DFT results

fluorinated m-ZrO2(-111) with 18.0 F/nm², reaction Zr* + 4 F* + 2 Hacnac(g) → Zr vacancy + ZrF2(acnac)2(g) + 2 HF(g) (acnac = 4-iminopent-2-en-2-olate) at a top Zr atom (originally bonded to 6 F; already out on the surface, 6.4 Å from its lattice site), reconstructed surface, 1.33 nm² cell by rev-vdW-DF2//r2SCAN+rVV10 (remark: r2SCAN+rVV10 missed its lab check on which materials etch; the surface has many rebuilt forms, and lower ones may exist; the surface is metastable, as it has a lower form) -> ΔE_overall per atom removed 2.11 eV